RhCo₂Al₃ (#123); HSE06 hybrid DFT; density of states within about 0.4 eV of the Fermi level 0.255 states/eV per atom; spin polarisation near the Fermi level 16.94 %; largest spin moment on one atom 0.892 μB
TaS₅ (#11); r2SCAN+D3(BJ); density of states within about 0.4 eV of the Fermi level 0.260 states/eV per atom
Nb₆SnPb (#200); DFT-LDA; density of states within about 0.4 eV of the Fermi level 1.139 states/eV per atom; energy of mixing from Nb3Sn and Nb3Pb in the Pm-3n structure -1.903 meV/atom; highest zone-centre vibration of the computed cell 209.2 cm⁻¹
Pd2Co3NiSn8 (P1); N12; density of states within about 0.4 eV of the Fermi level 0.608 states/eV per atom